Calculated properties

Compound	Symmetry	Case	Functional	Remark	m_e* [m_0]
MoS₂Se₂W	Cm	uniaxial [001] strain of +1.2%	PBE	doubtful	0.60
Ga₂InN₃	Cm	biaxial ε_∥ = -2%, (100) plane	PBE	-	0.08